First-principles data

Q: What does MACE-MPA-0 (machine-learned potential) give for PbSnCTe [R3m, no. 160] (remark: doubtful: it includes the strain energy of another functional's geometry)?
A: The E_form is 0.7 eV atom⁻¹.

Task: estimate the DFT-PBE result for HgZnSe2 [P63mc, no. 186].
Answer: softest optical mode frequency at q = 0 (negative if unstable) 20.68 cm⁻¹

Q: What does PBE+D3(BJ) give for GaB5N4Sb2 [Amm2]?
A: The ρ is 4.635 g/cm³, the mean nearest-neighbor separation is 1.616 Å, the cell length a is 5.909 Å, the lattice constant b is 2.708 Å, the c lattice constant is 18.96 Å and the mean distance d_avg of the 3 nearest atoms from the Sb site is 2.513 Å.

Task: estimate the TPSS result for Ba3HfTi2O9 [Amm2, no. 38].
Answer: mean atomic volume 14 Å³/atom

Task: estimate the DFT-PBEsol result for manganese(II) selenide [R-3m, no. 166] (+1.5% equibiaxial strain in (0001)).
Answer: maximum spin magnetic moment on a single atom 4.103 μ_B

Task: estimate the PBE+D3 result for LiCuS [P63/mmc, no. 194] (+3% equibiaxial strain in (0001)).
Answer: hole effective mass mh* harmonically averaged over directions 0.281 m₀, strain energy per atom 18.73 meV atom⁻¹ and mean biaxial stress (tension positive) 6.463 GPa

Task: estimate the vdW-DF-cx result for WN [P63mc].
Answer: DOS near EF (about ±0.2 eV) 0.685 states/eV per atom, average electron speed at the Fermi level 3.634 10⁵ m/s and energy relative to the NiAs-type phase 184.5 meV atom⁻¹

Q: What does DFT-PBEsol give for ThZr2O6 [P-31m]?
A: The B0 is 169 GPa.

Q: What does RPBE give for Mg2TiGeO6 [R3, no. 146] (+1.2% equibiaxial strain in (0001))?
A: The mean atomic volume is 11 Å³/atom.

Task: estimate the DFT-PBEsol result for a sheet of lead diiodide (-1% equibiaxial in-plane strain).
Answer: ionization potential 6.3 eV

Task: estimate the DFT-PBEsol result for spinel trisilicon tetranitride ((110) plane strained biaxially by +1.6%, remaining dimensions unchanged).
Answer: strain energy per atom 10.10 meV atom⁻¹ and mean biaxial stress (tension positive) 12.07 GPa

Task: estimate the DFT (LDA) result for a sheet of elemental chlorine.
Answer: electron work function 6.5 eV

Task: estimate the DFT-PBE result for Pb2NbZrO6 [P4/mmm, no. 123].
Answer: DOS near EF (about ±0.2 eV) 0.376 states/eV per atom

Q: What does r2SCAN+rVV10 give for ZrO2 [P42/nmc] (remark: doubtful: it includes the strain energy of another functional's geometry)?
A: The E − E_fluorite is -24.62 meV atom⁻¹.

Q: What does DFT-PBE give for NiAs-type chromium(II) telluride (under +1.5% shear between [11-20] and [0001])?
A: The calculated band-gap energy is 0.0 eV.
Measurements on unstrained CrTe (B8_1 (NiAs type), P63/mmc) find a band gap of 0 eV (metallic, no gap).

Task: estimate the DFT (LDA) result for AlBNP [P-6m2, no. 187] (under +1.5% shear between [1-100] and [11-20]) (remark: without LO-TO splitting).
Answer: maximum zone-center phonon frequency (no LO-TO splitting) 1056 cm⁻¹